| Crystal | Symmetry | Case | observed | Functional | Remark | Result |
|---|---|---|---|---|---|---|
| SnWO5 | Pm | at 8 GPa | - | PBE | - | computed minimum vertical band gap 0.929 eV |
| zinc-blende PbS | - | - | PbS (phase not stated): band gap = 0.4 eV (298 K, depends on assumed effective masses, p-n junction measurements) | PBEsol | - | computed VBM–CBM gap 0.6 eV |
| Zr2Si3C5 | P3m1 | - | - | PBEsol | - | reciprocal of the direction-averaged inverse hole effective mass 0.427 m_e |
| MgSiN2 | R-3m | - | - | PW91 | doubtful: it includes the strain energy of another functional's geometry | formation energy per atom -0.9 eV/atom |